compound, system, theory, remark, result
dissociation of adsorbed H2 into 2 H adatoms on Ir(211) with CH2CHCH2 preadsorbed at 1.8 nm⁻², simulation cell of 1.09 nm² in the surface plane, harmonic transition-state theory on r²SCAN+rVV10//rev-vdW-DF2, the same calculation in rev-vdW-DF2 missed its lab check on clean surfaces' barriers; it may split as it lands; the saddle is mainly another motion than the bond's breaking, log10 of the forward rate constant in s⁻¹ (200 °C) 10.3; log10 of the forward rate constant in s⁻¹ (300 °C) 10.5; log10 of the forward rate constant in s⁻¹ (400 °C) 10.7
reaction Rh(EtCp)(chd)* + H* → Rh(chd)* + EtCpH* on Rh(111) precovered with 10.2 H per nm², "1.57 nm² cell, EtCpH: 1-ethylcyclopentadiene, chd: 1,3-cyclohexadiene", harmonic transition-state theory on r²SCAN+rVV10//rev-vdW-DF2, "the same calculation in rev-vdW-DF2 missed its lab check on clean surfaces' barriers; the path may rise further; only an estimate, as no saddle converged; the slab's lower magnetic state isn't used; may be too fast, as any rise to the separated fragments isn't counted", "log10 of the forward rate constant in s⁻¹ (200 °C, per site at unit coverages) 2.7; log10 of the forward rate constant in s⁻¹ (300 °C, per site at unit coverages) 4.4; log10 of the forward rate constant in s⁻¹ (400 °C, per site at unit coverages) 5.6"
the reaction Ru(hfac)2(CO)2* → Ru(hfac)(CO)2* + hfac* on Ru(0001) precovered with 15.7 Zn per nm², "1.59 nm² cell, hfac: hexafluoroacetylacetonate", harmonic transition-state theory on rev-vdW-DF2, "this method missed its lab check on clean surfaces' barriers; DFT didn't follow the whole path; may be too fast, as any rise to the separated fragments isn't counted", log10 of the forward rate constant in s⁻¹ (200 °C) 1.9; log10 of the forward rate constant in s⁻¹ (300 °C) 4.0; log10 of the forward rate constant in s⁻¹ (400 °C) 5.4; log10 of the reaction probability per collision from the gas (300 °C) -11.1
reaction Mo(CH2CHCH2)Cp(CO)2* → Mo(CH2CCH2)Cp(CO)2* + H* on Mo(321) precovered with 1.8 CH2CHCH2 per nm², simulation cell of 1.67 nm² in the surface plane, harmonic transition-state theory on r²SCAN+rVV10//rev-vdW-DF2, "the same calculation in rev-vdW-DF2 missed its lab check on clean surfaces' barriers; the layer rearranges into a higher form than its reference, and a lower one may exist; an adsorbate's ring lies on the surface, and has nearly left its metal; the search may have missed a lower arrangement of the layer; may be too fast, as any rise to the separated fragments isn't counted", log10 of the forward rate constant in s⁻¹ (200 °C) 3.4; log10 of the forward rate constant in s⁻¹ (300 °C) 5.3; log10 of the forward rate constant in s⁻¹ (400 °C) 6.6